Computed values

Al6CuAg [P4/mmm] was studied in DFT (PBE), where its mean density of states in a window of roughly ±0.2 eV centred on E_F equals 0.351 states/eV per atom.
Within DFT (PBE), MgCu2-type V2Zr is found to have a mean density of states in a window of roughly ±0.2 eV centred on E_F of 2.105 states/eV per atom.
Within DFT (PBE), MoZrN2 [R-3m] is found to have a mean density of states in a window of roughly ±0.2 eV centred on E_F of 0.532 states/eV per atom and a Fermi velocity averaged over the Fermi surface of 4.894 10⁵ m/s.
NiVSi [F-43m] (under +1.12% shear between [001] and [110]) was studied in DFT (PBEsol), where its mean density of states in a window of roughly ±0.2 eV centred on E_F equals 1.323 states/eV per atom, its Fermi velocity averaged over the Fermi surface equals 1.448 10⁵ m/s, its spin polarization P close to the Fermi level equals 77.56 %, its highest spin magnetic moment among all atomic sites equals 0.742 μB, its strain energy equals 0.480 meV atom⁻¹ and its shear component of the stress tensor equals 1.040 GPa.